compound  system  method  remark  standard deviation over atoms of the initial-state In 1s shift [eV]  lowest initial-state In 1s binding-energy shift (relative to their mean) [eV]  highest initial-state In 1s binding-energy shift (relative to their mean) [eV]
amorphous In-Ga-Zn-O (In:Ga:Zn = 3:1:1)  42 In atoms, pristine structure from quench run 2  r²SCAN  not checked against measurements; a learned potential made the glass  0.28  -0.73  0.79
am-InGaZnO₄  24 In atoms, pristine structure from quench run 6  r²SCAN  not checked against measurements; a learned potential made the glass  0.35  -0.65  0.82